MACE-MPA-0 (machine-learned potential) run on Al2CoFe2 (C2/m, #12) (remark: doubtful: the cell and its end members may not have kept one structure) finished: ΔH_mix relative to Fe4Co (I4/m) and Al4Co (I4/m) = -138.2 meV per atom